Simulation summary

Crystal; System; Theory; Remark; Activation energy relative to the separately adsorbed reactants [eV]
reaction Ir(MeCp)(cod)* + O* → Ir(cyclo[C(CH2)CHCHCHCH])(cod)* + OH* on Ir(111) precovered with 7.4 O per nm²; 1.61 nm² cell, cod: 1,5-cyclooctadiene; rev-vdW-DF2; "this method missed its lab check on clean surfaces' barriers; includes a transfer of charge that depends on the cell, and is probably overstated; the barrier may be too high, as the path starts above the reactants' lowest state"; 1.06